Computed values

According to r2SCAN on HSE06 geometries, Ti(Si)-Cᵢ in 4H-SiC (P6₃mc) (4H polytype, charge -1, spin 1/2, on the quasi-cubic site of Si, about Cs symmetry, nucleus: Ti with 5 C at 1.91 to 2.09 Å, part of the defect, 1.91 Å from the atom with the most spin) (remark: transition-metal guests' couplings missed their lab check; much of the isotropic part may be the PAW potential's error; the orbital term is left out, and may be large; in a test radical the isotropic part was over 25% off the all-electron value) has an isotropic part of the ⁴⁷Ti hyperfine tensor of 3.57 MHz.